Simulation summary

CrNbSe4S (P21/m), at 600 K; r²SCAN+rVV10 (remark: metallic, and in good metals electrons carry most of the heat; the lattice part leaves out scattering by electrons, so may be too high); κ_lat (a axis): 0.95 W/(m·K); phonon thermal conductivity along b: 5.8 W/(m·K); lattice thermal conductivity along the c axis: 1.8 W/(m·K)
Mn2HfSe6 (C2/m), at 300 K; r²SCAN+rVV10; κ_lat (a axis): 2.5 W/(m·K); phonon thermal conductivity along b: 12 W/(m·K); lattice thermal conductivity along the c axis: 4.1 W/(m·K)
LiNbO3-type PbZnO3 (R3c); r²SCAN + spin-orbit coupling (remark: The undoped crystal's own electrons and holes change the coefficient by 10 μV/K or more up to 10¹⁹ per cm³ at 300 K, up to 10²⁰ at 600 K and up to 10²¹ at 900 K, and the second set's often at heavier doping and lower temperature too. Those values, of which some even have their sign reversed, hang on the gap, and on giving electrons and holes the same relaxation time. r2SCAN usually makes a gap too narrow. HSE06 gives these bands a gap of 1.19 eV); Seebeck coefficient S of the undoped material at 300 K: -292 μV K⁻¹; Seebeck coefficient S of the undoped material at 600 K: -151 μV K⁻¹; Seebeck coefficient S of the undoped material at 900 K: -119 μV K⁻¹
SrC2-II; r2SCAN; maximum polar-mode LO frequency ω_LO: 355 cm⁻¹